At the r2SCAN meta-GGA level, Mg2Cd3Se3Te2 (R3m) (-4.5% biaxial strain in the (10-10) plane) shows a mean atomic volume of 29.0 A^3/atom.